Calculated properties

| Compound | System | Functional | Mean distance from P to 4 Ga neighbours (for the defect's P) [Å] |
|---|---|---|---|
| wurtzite GaN | complex of phosphorus replacing nitrogen and a vacancy on the nitrogen sublattice, charge +1, C1 symmetry | PBEsol at r2SCAN's lattice | 2.218 |